Ca4Ga6O13 in I-43m was studied in HSE06 hybrid DFT, where its lowest optical-branch frequency at the BZ center (negative for an imaginary mode) equals 63.12 cm^-1.